Simulation summary

According to DFT-r2SCAN, Pd5In6 in Immm has a ΔE_f of -0.5 eV/atom.
According to r2SCAN+rVV10, C18H14Te in C2/c has a m_e* of 3.90 m_0.
According to r2SCAN+rVV10, K2TlIrBr6 in R-3 has a ΔE_f of -1.1 eV/atom.
According to DFT-r2SCAN, Sr2Cu7Al12 in P-3 has an interband imaginary permittivity ε″ at 0.5 eV of 113, an interband imaginary permittivity ε″ at 0.75 eV of 66, an interband imaginary permittivity ε″ at 1 eV of 48, an interband imaginary permittivity ε″ at 1.25 eV of 37, an interband imaginary permittivity ε″ at 1.5 eV of 29 and an interband imaginary permittivity ε″ at 2 eV of 27.
At the r2SCAN+rVV10 level, SrCaCuSb2 in Cmc21 shows a ħω_p of 2.42 eV, an rms Fermi velocity ⟨v_F²⟩^(1/2) of 3.38 ×10⁵ m/s, a ρ_0 × λ of 30.5 ×10⁻¹⁶ Ω m², an ω_p,min of 1.63 eV, a max. plasma freq. of 3.05 eV and a product of resistivity and electron mean free path along the most favourable axis of 20.7 ×10⁻¹⁶ Ω m².
At the DFT-r2SCAN level, CaPt2Si in Pnma shows a ħω_p of 3.77 eV, an rms Fermi velocity ⟨v_F²⟩^(1/2) of 5.72 ×10⁵ m/s, a ρ_0 × λ of 20.4 ×10⁻¹⁶ Ω m², an ω_p,min of 3.26 eV, a max. plasma freq. of 4.30 eV and a product of resistivity and electron mean free path along the most favourable axis of 16.2 ×10⁻¹⁶ Ω m².
At the DFT-r2SCAN level, Ba3PbTa2O9 in P-3m1 shows a ΔE_hull of 50 meV/atom, a cohesive energy E_c of 6.33 eV/atom, a ρ of 7.86 g/cm^3 and a ΔE_f with SOC of -2.942 eV/atom.
At the r2SCAN+rVV10 shifted to the HSE06 gap level, K5PaS5 in C2/m shows an a-axis refractive index at 589 nm of 2.06, an index of refraction at 589 nm for light polarized perpendicular to the ab-plane of 2.08 and an index of refraction along b at a wavelength of 589 nm of 2.10.
At the DFT-r2SCAN level, LiCaP3O9 in P-1 shows a Pugh's ratio B/G of 1.67, a longitudinal sound velocity v_L of 5.92 km/s, a transverse elastic wave velocity v_t of 3.42 km/s, an average speed of sound of 3.79 km/s, a Debye temperature T_D of 496 K and a minimum phonon thermal conductivity of 1.4 W/(m K).
At the DFT-r2SCAN level, WNiSi in Pnma shows a real part of the dielectric function at 633 nm of 8.3 and an imaginary part of the dielectric function at 633 nm of 19.
At the DFT-HSE06 level, Ba3NbO6 in P1 shows a theoretical VBM–CBM gap of 2.4 eV.
According to DFT-r2SCAN, PdZnAl in I4mm (remark: metallic, and in good metals electrons carry most of the heat) has a Pugh's ratio B/G of 3.22, a longitudinal sound velocity v_L of 5.07 km/s, a transverse elastic wave velocity v_t of 2.37 km/s, an average speed of sound of 2.67 km/s, a Debye temperature T_D of 329 K and a minimum phonon thermal conductivity of 0.93 W/(m K).
At the DFT-r2SCAN level, copper monofluorophosphate in P-1 shows a m_e* of 31.00 m_0.
At the DFT-r2SCAN level, Sr2Sc4As3O2 in I4/mmm shows a CIELAB lightness L* of 52, a CIE 1976 a* coordinate of -4, a b* value of -9 and a chroma in the CIE L*a*b* colour space of 9.
According to DFT-HSE06, Na3Np2PuS6 in C2/m has a theoretical VBM–CBM gap of 1.3 eV.
According to DFT-r2SCAN, Cs6Au2O in P21/c has a closest Cs–O contact distance of 2.83 angstrom and a closest Cs–Au contact distance of 3.61 angstrom.